First-principles data

Formula & Symmetry & System & Theory & Remark & Result \\
\hline
Cu3MgPd2 & No. 123 & - & r²SCAN+SOC & - & E_f -0.15 eV/atom \\
BaAs3 & No. 12 & (001)-plane biaxial strain: +0.8% & r²SCAN+SOC & - & N(E) within ~0.2 eV of EF 0.048 states/eV per atom \\
LuIrF6 & R-3 & - & PBEsol & - & E_f -2.60 eV/atom \\
Sn2P2Te5 & No. 164 & - & mBEEF & doubtful: it includes the strain energy of another functional's geometry & E_f 0.11 eV/atom \\